Ag_5 adsorbed on F-for-N substituted TiN(111) (the next N layer fully replaced by F) (lowest-energy isomer identified, without surface reaction) was studied in r²SCAN+rVV10 (remark: this method missed its lab check; a larger cell may hold a lower, longer shape; an idealized termination), where its energy gain per atom on clustering of isolated adatoms (positive if clustering is favourable) equals 1.35 eV, its energy to remove one atom from the cluster as an isolated adatom equals 1.85 eV, its E_f/atom, referenced to the bulk metal equals 1.61 eV, its average binding energy per atom of the supported cluster, free-atom reference (positive = bound) equals 1.56 eV and its fragmentation energy into adsorbed clusters of 3 and 2 atoms equals 1.96 eV.